reaction Mo(acac)3(g) + 15/16 Si2H6(g) → Mo(s) + 15/8 SiH3OC(CH3)(CHC(CH3)(O))(g) + 9/16 CH2CCHCCH(g) + 9/16 CH3CHO(g) + 27/16 HCHO(g), acac: acetylacetonate by r2SCAN+rVV10//rev-vdW-DF2 (remark: this method missed its lab check, putting depositions too far uphill) → ΔE_rxn (electronic) 5.51 eV, free energy change of the reaction at 200 °C, 1 bar of each gas 2.92 eV, free energy change of the reaction at 300 °C, 1 bar of each gas 2.43 eV, free energy change of the reaction at 400 °C, 1 bar of each gas 1.95 eV
SiC in F-43m, N on Si's site at the C core of the Lomer edge dislocation, Burgers vector 1/2⟨110⟩, line along ⟨110⟩, glide plane (001), core structure: 5/7 ring, one defect per 12.3 Å of line by r²SCAN (remark: the crystal between the cell's cores is strongly sheared) → nearest-neighbor distance of N at the dislocation core, charge state +1 1.46 angstrom, Löwdin atomic charge of N at the dislocation core (defect charge state +1) -0.05 e, core-centre distance of the minimum-energy site, charge +1 2.1 angstrom, excess Voronoi volume, in the undecorated dislocation core, of the lowest-energy site for defect charge +1 -6.4 %
monoclinic gallium oxide, S_O-V_Ga associate, mean bond lengths 1.84 Å to the 4 O neighbours of the Ga site and 1.87 Å to the 3 Ga neighbours of the O site, net magnetization 0 μB at charge +3 and 1 μB at charge +2 by HSE (remark: it has rearranged away from the named sites; the same atoms are lower as another defect; one charge is never the lowest (negative U); such energies were too low in their lab check) → vertical optical ionization energy, electron to the conduction band, initial charge state +2 2.47 eV
a-In–Ga–Zn–O with cation ratio In:Ga:Zn = 3:2:1, In atom (bonded to 5 O; to 6 O without the defect; 2.21 Å from the defect) at an O vacancy (charge +2; the missing O was bonded to 1 In and 2 Ga; nearest metals In at 2.2 Å, Ga at 2.4 Å, Ga at 3.2 Å, In at 3.7 Å and Ga at 3.8 Å) by r²SCAN (remark: such values missed their lab check, which had only other elements; a learned potential made the glass) → ¹¹⁵In quadrupole coupling C_Q (eQV_zz/h) 332 MHz, EFG asymmetry parameter η 0.63
gallium nitride, Ca_Ga-Liᵢ associate, charge +1, spin 1/2, about Cs symmetry, nucleus: Ca with 5 N at 2.17 to 2.88 Å and 1 Li at 2.47 Å, part of the defect, 2.17 Å from the atom with the most spin by PBEsol on HSE06 geometries (remark: the isotropic part lacks core polarization) → ⁴³Ca Fermi contact coupling 0.44 MHz, anisotropic ⁴³Ca hyperfine constant b (A∥ = a + 2b) -6.91 MHz
bare Ru(0001), intact adsorbed CpH, coverage 0.99 per nm² by r2SCAN on r2SCAN+rVV10 geometries → work function Φ of the adsorbate/substrate system 4.09 eV
bilayer of a-ZrO₂ on top of a-Al₂O₃, O atom (bonded to 2 Al at 1.79 to 1.98 Å and 1 Zr at 2.04 Å; 4.8 Å from the defect's centre; 0.2 Å into the amorphous Al2O3 from the interface) at an O vacancy (charge 0; 0.9 Å into the amorphous Al2O3 from the interface) in a stack by r2SCAN ΔSCF on HSE06 geometries (remark: atoms' shifts narrowly missed their lab check; one small model of the interface; includes a wider rearrangement of the stack; includes this model's interface dipole) → O 1s binding energy shift relative to the average inside the defect-free amorphous ZrO₂ 0.35 eV
PtAl2 in Fm-3m, dissolved Ti, rich limits set by the pure elements or spontaneous vacancies, ignoring other compounds by r²SCAN (remark: this method missed its lab check) → Q (V_Al mechanism, equilibrium, Pt-rich, from the most stable site) 2.07 eV, equilibrium Ea for Al-vacancy-assisted diffusion from the ground-state site, Al-rich 3.52 eV
O-vacancy defect in amorphous SnO₂ by HSE (remark: a learned potential made the glass; probably too shallow; leaves out levels buried in the valence band; some of its traps are shallow in r2SCAN, and may ionise in a larger cell) → std. dev. over sites of the occupied defect KS level, charge 0 0.39 eV
hexagonal lanthanum oxide in P-3m1, Bi_La defect, total magnetization (μB): 1 for q = -1, 0 for q = -2 by HISS (remark: one charge is never the lowest (negative U); the same atoms are lower as another defect; this method missed its lab check) → double acceptor level (−/2−) above Ev 4.25 eV, double acceptor level (−/2−) below Ec 1.64 eV
Mo on Ti sites of the (113) twin boundary in the C54 polymorph of TiSi₂, solute density 2.79 per nm², axis labels chosen so that a < b < c by r2SCAN + Landauer transport (remark: this method missed its lab check on pure metals' clean boundaries; the solute hardly binds there; the solute's site lies off the boundary plane; may not be converged) → excess specific resistance relative to the clean boundary 0.38 fΩ m², specific resistance (resistance × area) 2.06 fΩ m², mean electron reflection probability 55.2 %, Landauer conductance divided by cross-sectional area 0.2687 ×10¹⁵ S/m²
antiferrodistortive strontium titanate, Rh_Ti defect, charge +1, spin 1, about C1 symmetry, nucleus: O with 1 Ti at 1.93 Å, 1 Rh at 1.99 Å and 2 Sr at 2.67 to 2.70 Å, 1.99 Å from the atom with the most spin by r2SCAN on HSE06 geometries (remark: some of the distortion may be the host's own) → oxygen-17 quadrupole coupling constant (QCC) -5.33 MHz, Voronoi atomic spin population ρ 0.026 electrons
La- and Ta-codoped o-HfO₂ (Pca2₁), La at 6.25% and Ta at 6.25% of the cation sublattice, Hf₂₈La₂Ta₂O₆₄ SQS supercell, one configuration, matched to the polar phase's (001) plane at +2% biaxial strain, own lowest-energy orientation by DFT-LDA (remark: not checked against measurements) → energy referenced to the polar Pca21 film -10.1 meV per formula unit
NH₃-assisted hydrolysis of the Si–O bond in the SiO₂ cluster model Si(OH)F₂-OSi(OH)₃ in aqueous solution, associative pathway, 3 additional explicit waters, etchant concentration 1 mol/L by r2SCAN-D4/SMD//B3LYP-D4 (remark: this method missed its lab check) → Gibbs free energy of activation ΔG‡ at 25 °C for the greatest climb from the reactants or any previously reached minimum 49.3 kJ/mol, decadic logarithm of the Eyring–Polanyi rate per bond in s⁻¹ at 25 °C with etchant at 1 mol dm⁻³ 4.2
interstitial hydrogen near the interface between amorphous Al₂O₃ and monolayer MoS₂, 0.4 Å into monolayer MoS₂ from interface 2, bonded to 1 O in charge state +1 and to 1 Al in charge state -1 by TASK (remark: one site in one model; one charge is only metastable; its depth differs with its charge; the same calculation in HSE06 missed its lab check) → defect level (+1/0) above the valence band edge of monolayer MoS₂ 3.25 eV
Bi₃SbTe₆ in R-3m, Ruᵢ defect, alloy with an ordered atomic arrangement by r2SCAN+rVV10 with HSE06 band edges (remark: a lower state may be missing; spin-orbit coupling matters here, and is left out; less sure for a partly filled d or f shell; a charge may not be stable; this method missed its lab check) → double donor level (2+/+) above Ev 0.35 eV, double donor level (2+/+) below Ec 0.34 eV
quartz-type germanium dioxide, P_Ge-V_O associate, charge -1, C1 symmetry, local vibrational mode: the 5th highest of 7, mostly of atoms other than the defect's P, in a phonon gap by r²SCAN (remark: its lab check passed, but had no case like this) → harmonic vibrational frequency 398 1/cm
amorphous In-Zn oxide (In:Zn = 1:2), O atom (bonded to 1 In and 3 Zn; 2.89 Å from the defect) at an O vacancy holding one H (charge +1; as H on metal; the missing O was bonded to 4 Zn; nearest metals Zn at 1.9 Å, Zn at 1.9 Å, Zn at 2.0 Å, Zn at 2.5 Å and Zn at 3.5 Å) by HSE06 on r2SCAN geometries (remark: such values missed their lab check; a learned potential made the glass) → ¹⁷O C_Q 2.09 MHz
reaction CH4* → CH3* + H* on Ru/Si-terminated CsCl-type RuSi(110) precovered with 8.2 CH3 per nm², periodic surface cell of 0.97 square nanometres by r2SCAN+rVV10//rev-vdW-DF2 (remark: the same calculation in rev-vdW-DF2 missed its lab check on clean surfaces' barriers; the surface itself rearranges; the layer rearranges into a higher form than its reference, and a lower one may exist; the barrier may be too high, as the path starts above the reactants' lowest state) → reverse activation barrier from the separately adsorbed products 0.30 eV
the gas-phase reaction MoH2Cp2 + Si(OH)(CH3)(OSiH3)2 → MoH(OSi(CH3)(OSiH3)2)Cp2 + H2, second reactant: a molecular model of a silanol beside a methyl; surface modeled: a low-k organosilicate by transition-state theory with Eckart tunneling on r2SCAN-D4//ωB97X-D3(BJ) (remark: not checked against measurements) → log10 rate constant (cm3 molecule-1 s-1, 100 °C, high-P limit) -38.3, log10 rate constant (cm3 molecule-1 s-1, 200 °C, high-P limit) -33.7, log10 rate constant (cm3 molecule-1 s-1, 300 °C, high-P limit) -30.7, log10 rate constant (cm3 molecule-1 s-1, 400 °C, high-P limit) -28.5
baddeleyite (zirconia), Cl_O-Y_Zr associate, charge +1, spin 1/2, on the O site with 3 Zr at a mean 2.09 Å, about C1 symmetry, nucleus: Zr with 6 O at 2.04 to 2.23 Å and 1 Cl at 2.57 Å, 4.92 Å from the atom with the most spin by HSE (remark: this charge is never the stable one) → ⁹¹Zr nuclear quadrupole coupling constant (NQCC) -42.4 MHz, EFG asymmetry parameter η 0.32, Voronoi atomic spin population ρ 0.015 electrons, site-projected net spin of s character (PAW sphere) 0.001 electrons, p contribution to the site's PAW-sphere spin magnetisation 0.002 electrons, d contribution to the site's PAW-sphere spin magnetisation 0.005 electrons
the gas-phase silylation IrCl(CO)3 + SiH2Cl2 → Ir(SiHCl2)(CO)3 + HCl by ωB97X-D3(BJ) → length of the new iridium–silicon bond in the first reaction product 2.41 angstrom, first-product Mayer bond order for the newly created Ir–Si bond 0.74, first product's Hirshfeld charge on iridium -0.10 e, H-Cl bond length in the second product (bond formed by the reaction) 1.28 angstrom, H-Cl Mayer BO (bond formed, product 2) 0.99
(101) face of α-cristobalite (SiO₂) bearing 4.9 single silanols (≡Si–OH) per square nanometre, reaction B-O-H* + AlMe3 → B-O-AlMe2* + CH4 (next cycle's ligand exchange; following O-H* + BCl3 → O-BCl2* + HCl and then O-BCl2* + H2O → O-BCl(OH)* + HCl and then O-BCl(OH)* + H2O → O-B(OH)2* + HCl; the grafted B is bonded to one O of the surface), computational cell spanning 1.63 nm^2 by HSE06-D3(BJ)//r2SCAN+rVV10 (remark: r2SCAN+rVV10 missed its lab check on barriers; other bonds change too) → Ea,rev (from adsorbed products) 2.39 eV
Si_2Ge≡Ge• dangling bond with added Cl, near the SiO₂/relaxed Si₀.₂₅Ge₀.₇₅(001) interface, 0.9 Å from interface 1 on the Si₀.₂₅Ge₀.₇₅ side by HSE (remark: one site in one model; the site was built around H, so may be tight; a lower structure may be missing; not checked against measurements) → passivation reaction energy relative to Cl₂ molecules, with the Fermi level at Si₀.₂₅Ge₀.₇₅ midgap (negative if exothermic) -1.91 eV, passivation energy using HCl, liberating 1/2 H₂, negative when exothermic, with EF at gap centre of Si₀.₂₅Ge₀.₇₅ -0.93 eV
aqueous conversion of [Sn(C2H3O2)2(OH)2(H2O)2] (octahedral, singlet, ligand bound by 2 carboxyl O) to [Sn(C2H3O2)2(OH)2(H2O)] (octahedral, singlet, ligand bound by 3 carboxyl O), balanced by liquid water; ligand, in any protonation state: acetate by PBE0-D3(BJ)/SMD//B3LYP-D4 with no outer waters (remark: not checked against measurements) → standard Gibbs free energy change at 25 °C -2.5 kJ/mol
Rh in Fm-3m, free-standing 3.08 nm thick (111) film, 14 atomic layers, with 8 H atoms/nm² adsorbed in an ordered layer on the top face, 300 K, current along [1-21] by r²SCAN (remark: not checked against measurements; magnetic here, unlike the bulk, perhaps spuriously; functionals differ widely on its moments) → width-normalised Sharvin conductance GSh/W 67.8 G₀/nm, ballistic conductance per unit area 1.71 ×10¹⁵ S/m², Sharvin conductance per unit area relative to the bulk value 0.741, (σ/τ)/(σ/τ)_bulk at equal constant τ 0.579, ratio of majority-spin to total ballistic conductance 50 %, ballistic conductance normalised by that of the bare film for the same transport direction 0.953
copper dialuminide in I4/mcm, boron atoms inserted at random interstitial positions, 2.9 for every 100 atomic sites of the perfect crystal by GGA-PBEsol (remark: the interstitials may not be on their most stable site) → RMS atomic displacement from lattice sites 0.15 angstrom, maximum principal strain of any cell against the equal-volume ideal crystal, uncertainty up to 2 percentage points 1.0 %, average number of aluminum atoms coordinating an interstitial 5, average number of copper atoms coordinating an interstitial 3.2
amorphous Ga-Zn oxide (Ga:Zn = 1:1), Ga atom (bonded to 5 O; to 4 O without the defect; 3.31 Å from the defect) at an O vacancy (charge +2; the missing O was bonded to 2 Ga and 2 Zn; nearest metals Ga at 1.9 Å, Zn at 2.2 Å, Zn at 2.3 Å, Ga at 3.3 Å and Zn at 3.6 Å) by LAK on r2SCAN geometries (remark: such values missed their lab check; a learned potential made the glass; includes a lasting rearrangement of the glass) → ⁷¹Ga quadrupolar coupling constant C_Q -14.4 MHz
Ga-on-Hf substitutional defect near the amorphous HfO₂/amorphous InGaZnO₄ heterointerface, 5.9 Å from interface 2 in a-HfO₂, coordinated by 7 O by HSE (remark: one site in one model) → net spin polarization N↑ − N↓ in charge state +1 0.00 μ_B, minimum bond length at the Ga atom (Ga–O bond), charge state +1 1.857 angstrom, IAO atomic charge of Ga for the defect in charge state +1 1.04 e
initially clean Cu(111) surface with O at a coverage of 9.1 × 10¹⁴ cm⁻², recoil ejection of Cu from the surface, kick along the outward normal to Cu, 6 Cu-Cu and 2 Cu-O bonds to the surface, 0.75 Å below the highest atom, 0.66 nm² cell at 0 K, one trajectory at 7.825 eV recoil by r2SCAN molecular dynamics (remark: may be off, as the trajectory didn't conserve energy well) → E_kin,⊥ of the Cu atom at 10.52 fs 7.04 eV, E_kin,⊥ of the Cu atom at 22.64 fs 5.78 eV, E_kin,⊥ of the Cu atom at 36.05 fs 4.58 eV, E_kin,⊥ of the Cu atom at 48.67 fs 3.58 eV, E_kin,⊥ of the Cu atom at 66.07 fs 2.49 eV, E_kin,⊥ of the Cu atom at 87.07 fs 1.75 eV
(110)-oriented InAs with a clean surface, etch step *InCl + Cl2(g) → *InCl-Cl + Cl (on 1 As), where Cl is shared with In (Cl2 splitting its Cl-Cl bond; once the site has reacted with 1 Cl2), in-plane supercell area: 1.57 nm2 by ωB97M-V//r2SCAN+rVV10 (remark: not checked against measurements; other bonds change too) → E_product − E_reactants for the same dissociation (reactants separated, product the lowest in energy found and possibly bonded otherwise than written) -2.63 eV
gaseous GaCl2(hmds), name: (bis(trimethylsilyl)amido)dichlorogallium by r2SCAN-D4//ωB97X-D3(BJ) (remark: this method's mean absolute error is over its lab check's limit) → vertical IE 8.49 eV